DFT results

Formula, Space group, Case, Functional, Remark, Result, experiment
a-InGaZnO4 cooled at a rate of 270 × 10¹² K/s, -, "In atom (neighbours O at 2.06, 2.11, 2.16, 2.19 and 2.23 Å; nearest metal In at 3.22 Å; 4.35 Å from the defect) at an O vacancy (charge +1; the missing O was bonded to 3 In and 1 Ga; nearest metals In at 2.1 Å, In at 2.3 Å, Ga at 2.7 Å, In at 2.8 Å and In at 3.6 Å)", r²SCAN, a learned potential made the glass; it may ionize in a larger cell; this form is never the stable one in HSE06, s-projected atomic spin population (PAW sphere) 0.005 electrons; p component of the local spin magnetization in the PAW sphere 0.001 electrons; local d spin magnetization in the PAW sphere 0.001 electrons, -
ZnO, P6_3mc, "Na solute atom at an Zn lattice site near the I2 SF on (0001), defect charge of -1", r²SCAN, -, Bader charge on Na at the site closest to the fault plane 0.85 e; shortest interatomic distance from Na at the site adjacent to the fault plane (closest site) 2.181 Å; Bader charge on Na in the bulk-like region far from the fault 0.86 e; dNN(Na) far from the fault 2.178 Å, -
θ-TaN, P-6m2, -, RPBE, -, cell length a 2.9643 Å; length of lattice vector c 2.9129 Å, "a = 2.925, c = 2.876 Å (δ, WC type, N-deficient, TaN0.80-TaN0.90)"
bare W(110) surface, -, "reaction [C2H3O2]* + Mo(NtBu)2(NMe2)2 → NMe2* + [C2H3O2]Mo(NtBu)2(NMe2)* (Mo(NtBu)2(NMe2)2 = bis(tert-butylimido)bis(dimethylamido)molybdenum) at a full inhibitor layer of acetic acid (bound by AcOH → C2H3O2* + ½ H2; 7.4 per nm²), 10 Pa gas pressure, 1.48 nm² cell", transition-state theory on r²SCAN+rVV10, "not checked against measurements; from a constrained structure, not a true saddle; with estimated vibrations", "log10(ν / s⁻¹) of the reaction out of the adsorbed state at 250 °C 9.3; log10 k_fwd (k_fwd in s⁻¹, adsorbed reactant) at 250 °C -59.5", -
"Mo(110), with half a layer of O in threefold hollows (2×1)", -, "surface Mo atom (bonded to 2 O and 10 Mo, and to O of the adsorbate; 1.1 Å below the adsorbate-free surface's top heavy atom) beside reacted CF3COOH (split into C2F3O2 (on Mo) and H (on Mo)), coverage 0.89 per nm²", r²SCAN on r²SCAN+rVV10 geometries, other products may be lower, Bader atomic charge q(Mo) in the electronic ground state 0.76 e; q_Bader(Mo) with the core hole (hole charge included) 0.30 e, -
hexagonal GaN, -, "W_i center, charge +3, spin 1/2, about Cs symmetry, nucleus: W with 5 N at 1.97 to 2.49 Å and 1 Ga at 2.40 Å, part of the defect and with the most spin", HSE06, "transition-metal guests' couplings missed their lab check; much of the isotropic part may be the PAW potential's error; the PAW potential made test molecules' isotropic parts too large; the orbital term is left out, and may be large; the isotropic part lacks core polarization; in a test radical the isotropic part was over 25% off the all-electron value", ¹⁸³W hyperfine tensor principal value of smallest magnitude -121 MHz; intermediate-magnitude principal value of A(¹⁸³W) -134 MHz; tungsten-183 hyperfine interaction tensor eigenvalue of greatest magnitude -216 MHz, -
gaseous W(O)Me2, -, name: dimethyloxotungsten, B2GP-PLYP-D3(BJ)//ωB97X-D3(BJ), not checked against measurements; a ground state's spin is unsure, first vertical ionization energy 8.25 eV; adiabatic ionization energy (AIE) 7.18 eV; vertical electron affinity EA_v 1.08 eV; adiabatic electron affinity Eea 1.15 eV, -
R3m InGaZnO4 with 25% of the Zn atoms replaced by Nb (3.1×10²¹ cm⁻³), -, "crystal with separate Ga and Zn layers, neutral dopants in a periodic supercell, undoped r2SCAN lattice parameters, without SOC", LAK on r²SCAN geometries, the same calculation in HSE06 missed its lab check, optical m* for n-type carriers 0.650 m_e; ωp (unscreened) 2.55 eV, -
"HfO2 (amorphous, 6.7 surface OH per nm²)", -, "surface O atom (bonded to 2 H and Hf; donating an H bond to F; 0.4 Å above the adsorbate-free surface's top heavy atom) beside intact adsorbed WF6, coverage 0.84 × 10¹⁴ cm⁻²", r²SCAN+rVV10, "one small patch, and a learned potential made the glass; partly dissociated, with a bond stretched by over 18%; a bond of the surface opens", smallest bond length d(O–H) 0.96 Å; maximum bond distance r_max(O–H) 0.99 Å; length of the O–Hf bond 2.24 Å; H···A contact length of the donated hydrogen bond (A = F) 1.58 Å, -
the gas-phase ion-pair formation e⁻ + InCl2(PH3) → InCl2⁻ + PH3⁺ + e⁻, -, -, CCSD(T)//ωB97X-D3(BJ), not checked against measurements, thermochemical onset at 0 K 6.88 eV, -
diamond-cubic Ge, -, "Te_Ge center, at the measured lattice, charge +2, atom: Ge with 3 Ge at 2.45 Å and 1 Te at 2.71 Å, 2.7 Å from the defect", r²SCAN ΔSCF, "such values missed their lab check; one k-point can split like atoms by about 0.3 eV; less sure, as charge may have moved towards the hole", binding-energy shift of the Ge 2p photoemission peak from its position in the defect-free material 0.92 eV; ΔEB(Ge 2p) due to final-state effects (vs. the pristine host) -0.01 eV, -
amorphous In-Ga-Zn-O (In:Ga:Zn = 1:1:2), -, "O atom (bonded to 1 In, 1 Ga and 2 Zn; 2.77 Å from the defect) at an O vacancy (charge 0; the missing O was bonded to 1 In and 3 Zn; nearest metals In at 1.6 Å, Zn at 1.8 Å, Zn at 2.3 Å, Zn at 2.4 Å and Ga at 3.6 Å)", HSE06 on r²SCAN geometries, such values missed their lab check; a learned potential made the glass, ¹⁷O C_Q 3.73 MHz, -